Computed values

| formula | symmetry | system | theory | result |
|---|---|---|---|---|
| h-boron nitride | - | substitutional vanadium impurity at the B site | r2SCAN+rVV10 | μ_V in the PAW sphere at defect charge state q = -1 2.24 Bohr magnetons |
| HfO2 | Pca21 | vanadium (V, which isn't a vacancy) on Hf's site | DFT (r2SCAN) | μ_V in the PAW sphere at defect charge state q = -2 2.57 Bohr magnetons |
| β-Si3N4 | P63/m | vanadium (V, which isn't a vacancy) on Si's site | DFT (r2SCAN) | μ_V in the PAW sphere at defect charge state q = -2 2.35 Bohr magnetons |